{"compound": "TiV₂", "space_group": "Fd3̄m", "system": "+1.5% strain along [111], no Poisson relaxation", "method": "MEAM (force field)", "energy relative to the unstrained cell [meV/atom]": 2.481, "uniaxial stress, positive in tension [GPa]": 3.497}
{"compound": "Mg₃Zn₂Cd₃S₈", "space_group": "Pm", "method": "LDA", "energy of formation [eV per atom]": -1.04}